DFT results

dried amorphous SiO2, with strained, exposed Si and 1.4 free OH per nm², Zr atom (bonded to 4 N, and to O of the surface) of intact adsorbed Zr(NMe2)4, coverage 0.69 per nm²; r²SCAN ΔSCF on r²SCAN+rVV10 geometries (remark: its lab check passed, but had no case like this; one small patch, and a learned potential made the glass; the surface is metastable, as it has a lower form; its calibration, in a metal, may not carry over; less sure for a transition metal in a compound); Zr 3d5/2 binding energy (referenced to the vacuum level of the adsorbate-free surface, calibrated to one measured line) 187.18 eV
Nb ad-cluster of 5 atoms on a freestanding MoS2 sheet one layer thick, lacking one in 16 of its top S atoms, putative global minimum, unreacted with the surface; r²SCAN+rVV10 (remark: this method missed its lab check; rests on an intact structure that is metastable against reacting with the surface); E/atom above the bulk metal 1.89 eV; energy released per atom on forming the adsorbed cluster from free gas-phase atoms (positive if exothermic) 4.87 eV
elementary step *CH3OH → *CH2OH + *H on Ir(211) in the presence of 1.6 adsorbed MeCp per nm², 1.82 nm² of surface per periodic cell; r²SCAN+rVV10//rev-vdW-DF2 (remark: the same calculation in rev-vdW-DF2 missed its lab check on clean surfaces' barriers; any barrier to entering the layer is left out); transition-state energy relative to the gas-phase reactant -0.46 eV
the first transition state in the aqueous cleavage of the Ge-Ge bond of GeH(OH)2-GeH3 (a cluster model of germanium) by acid hydrolysis with H3O⁺, 3 further explicit waters, etchant at 1 mol/L, direct path with no adduct; at this point: Ge-O forms, Ge-Ge breaks and H transfer; ωB97M-V/SMD//B3LYP-D4; Ge(central)–Ge(leaving) Wiberg index 0.14; IAO-derived charge of the germanium center 1.46 e; IAO partial charge of the leaving germanium atom -0.38 e; Wiberg index of the developing Ge···O bond 0.69
N dangling bond (backed by two Si) near the interface of Si2N2O on Si(001), 4.7 Å into the amorphous Si2N2O from interface 2, total charge 0, reaction: N• + H2 → N-H + H; r²SCAN + transition-state theory with a kT/h prefactor (remark: one path at one site in one model; the released atom ends up bonded, not free; r2SCAN's zero-point terms may not suit the hybrids; not checked against measurements); log10 of the ZPE-corrected reverse rate constant in s⁻¹ at 125 °C 1.6; log10 of the ZPE-corrected reverse rate constant in s⁻¹ at 400 °C 6.5
hexagonal GaN, boron dopant on a gallium site adjacent to a zinc dopant on a gallium site, charge 0, spin 1/2, about C1 symmetry, nucleus: Ga with 4 N at 1.89 to 1.95 Å, 1.94 Å from the atom with the most spin; r²SCAN on HSE06 geometries; ⁶⁹Ga quadrupolar coupling constant C_Q -18.5 MHz; local spin population from Voronoi analysis -0.006 electrons
HfN (Fm-3m, no. 225), vacancy-mediated antimony diffusion, substitutional on the N site, paired with V_N; r2SCAN (remark: not checked against measurements); binding energy of the solute–vacancy pair (positive values mean binding) 0.40 eV
a single Sb adatom at an A step (with a square microfacet) of Re(0001); transition-state theory on r²SCAN+rVV10 (remark: this method missed its lab check on barriers); hopping rate per path for step descent at 25 °C 1.5e+06 s⁻¹; hopping rate per path for step descent at 100 °C 2.6e+07 s⁻¹; hopping rate per path for step descent at 250 °C 6.5e+08 s⁻¹; hopping rate per path for step descent at 400 °C 3.9e+09 s⁻¹
Si-I, substitutional gold adjacent to substitutional tellurium, charge 0, spin 1/2, about Cs symmetry, nucleus: Te with 3 Si at 2.56 to 2.57 Å and 1 Au at 2.75 Å, part of the defect, 2.75 Å from the atom with the most spin; HSE06 (remark: the isotropic part lacks core polarization; in a test radical the isotropic part was over 25% off the all-electron value); ¹²⁵Te isotropic hyperfine parameter a 71.0 MHz; anisotropic ¹²⁵Te hyperfine constant b (A∥ = a + 2b) 2.31 MHz
gaseous PtHMe(cod)⁺, doublet, cation of: (1,5-cyclooctadiene)hydrido(methyl)platinum; ωB97X-D3(BJ); Pt–H interatomic distance (central atom to ligand) 1.562 Å; shortest Pt–C bond length (central atom to ligand) 2.078 Å; longest Pt–C distance from the central atom to a ligand 2.364 Å; C-Pt-H bond angle 70 deg; C-Pt-cod angle 158 degrees; H-Pt-cod angle 132 degrees
the reactant complex of the gas-phase protolysis Ta(CH3O)Cl4 + CH3OH → Ta(CH3O)2Cl3 + HCl, singlet; PW6B95-D3(BJ)//ωB97X-D3(BJ) (remark: not checked against measurements); enthalpy at 298 K with respect to the infinitely separated reactants -88.5 kJ/mol
ZrN (Fm-3m, no. 225), sheared along [1-10] on the (110) plane with hydrostatic pressure held at 8 GPa, remaining stresses relaxed, stress and strain referenced to the hydrostatically compressed crystal; r2SCAN (remark: past the first instability in r2SCAN); shear-induced dilatation at 14% shear strain 2.9 %; shear-induced dilatation at 17.5% shear strain 4.4 %; shear-induced dilatation at 21% shear strain 6.0 %; shear-induced dilatation at 24.5% shear strain 7.8 %
AlN(0001) surface with 3/4 of the topmost Al atoms terminated by OH and the remaining 1/4 by H2O, N atom (bonded to 2 C and Hf) of intact adsorbed Hf(NMe2)4, adsorbed at an areal density of 1.00/nm²; r²SCAN ΔSCF on r²SCAN+rVV10 geometries (remark: not checked against measurements; the slab has an unscreened polarization field; the surface is metastable, as it has a lower form; at best metastable, as a reacted form is lower); N 1s binding energy shift relative to N bonded to 2 C and one Hf in gas-phase TDMAH -0.90 eV; initial-state contribution to the N 1s core-level shift relative to N bonded to 2 C and Hf in gas-phase Hf(NMe2)4 -0.05 eV; part of the N 1s core-level shift arising from screening of the core hole, referenced to N bonded to 2 C and Hf in tetrakis(dimethylamino)hafnium vapor -0.85 eV
reaction of Nb(CH3O)3F2 with CH3OH to form Nb(CH3O)4F and HF in the gas phase; PBE0-D3(BJ)//ωB97X-D3(BJ) (remark: the same calculation in ωB97M-V missed its lab check on transition metals' reaction enthalpies); 298 K reaction enthalpy 26.5 kJ/mol
hydroxylated anatase TiO2(001) with 4.7 terminal OH/nm², reaction O-Ti(OiPr)3* + O → O-Ti(OiPr)2(OCMe2)* + OH (hydrogen abstraction by a radical; following O-H* + Ti(OiPr)4 → O-Ti(OiPr)3* + iPrOH; the grafted Ti is bonded to one O and one OH of the surface), cell cross-section 1.28 nm² parallel to the surface; RPBE//r²SCAN+rVV10 (remark: not checked against measurements; its electronic state is in doubt); reaction energy from separated reactants to separated products -1.51 eV
rutile-phase TiO2 with 1 substitutional Ce on the Ti sublattice per 16-formula-unit supercell, stress-free, space group Cm, the ideal rutile cell's axes a ≤ b, single domain at 0 K and fixed strain; r²SCAN+rVV10 with PBEsol's Born charges and ε∞ (remark: this method missed its lab check; the rutile cell can't hold a distortion that may lower it; functionals disagree over twofold along one direction; functionals disagree on how polar it is; the cell is polar, so this may be a frozen ferroelectric's response; undoped rutile TiO2 comes out much too soft); directionally averaged static relative permittivity ε_r 650; a-axis static dielectric constant 238; static ε_r along b 241; static dielectric constant along c 1470
P(CH3)2 on the θ-CuAl2(101) surface terminated by Al and Cu; optB88-vdW//rev-vdW-DF2 (remark: the same calculation in rev-vdW-DF2 missed its lab check); formation energy referenced to gas-phase CH4, PH3 and H2 -0.21 eV
diamond-cubic Ge (Fd-3m, no. 227), germanium vacancy adjacent to fluorine at an interstitial site, charge-state-specific ground-state geometry; HSE06; relaxation volume in charge state +1 with the Fermi level at the valence band maximum -2.0 Å³; defect relaxation volume in charge state +1 at E_F = E_CBM 6.2 Å³; lowest (most negative or least positive) strain derivative of the formation energy among defect orientations, (001) biaxial tension, charge state +1, Fermi level at the valence band maximum -34 meV/%; max. slope of formation energy vs. (001) biaxial tensile strain across orientational variants of the defect, q = +1, E_F = VBM 103 meV/%; dE_f/dε for uniaxial stress ∥ [110] (ε > 0 in tension, q = +1, E_F = E_VBM, min. over orientations) -44 meV/%; upper limit over orientations of the formation energy vs. tensile strain slope, uniaxial stress along [110], charge +1, Fermi energy at the valence band edge 99 meV/%
polar orthorhombic (Pca21) ZrO2 with La on 12.5% of the cation sites and W on 6.25% of the cation sites, unstressed, disorder represented by a single Zr26La4W2O64 quasirandom cell; HSE06 on r²SCAN+rVV10 geometries (remark: not checked against measurements); calculated E_gap (counting any defect levels) 3.94 eV
one Nb atom on suspended single-layer 1H-MoTe2 with one O substituting for Te on the upper side; r²SCAN+rVV10 (remark: this method missed its lab check); adsorption energy at the most stable site, relative to the isolated atom (positive = bound) 5.33 eV; ΔE at the most stable site vs. bulk Nb 1.43 eV; energy at the most stable site relative to an adatom on the pristine sheet -3.17 eV
ionization of [Ge(C2H3O2)(C2H4O2)(OH)3] in water to its conjugate base [Ge(C2H3O2)2(OH)3]⁻ and H⁺, ligand, in any protonation state: acetate; r²SCAN-D4/SMD//B3LYP-D4 with 12 explicit outer waters (remark: the same calculation in ωB97M-V/SMD missed its lab check; the method's mean absolute error on like measurements is 2.6 log units); acid dissociation exponent at 25 °C -0.3
(-111) facet of monoclinic HfO2 hydroxylated to 2.3 terminal and 2.3 bridging OH sites per nm², band of the antisymmetric N-C stretch of CH3 bonded to N (one mode per cell) at the reacting site after the step O-H* + SiMe2(NMe2)2 → O-SiMe2(NMe2)* + HNMe2, cell covering 1.3 square nanometres; PBEsol (remark: the product may have lower forms); average interatomic distance in the bonds that stretch 1.480 Å
TaH2F3···AlH2F product complex formed by gas-phase ligand exchange between TaHF4 and AlH3, 2S+1 = 1; PW6B95-D3(BJ)//ωB97X-D3(BJ) (remark: not checked against measurements); enthalpy at 298 K with respect to the infinitely separated reactants -144.8 kJ/mol
rhombohedral perovskite AlLaO3, potassium at an interstitial site, lowest-energy structure on the migration pathway; HSE06 (remark: rough, as the host's stress is far from linear; a rival form or path lies close; not checked against measurements); relaxation volume in charge state +1 with the Fermi level at the valence band maximum 26.6 Å³; defect relaxation volume in charge state +1 at E_F = E_CBM 25.1 Å³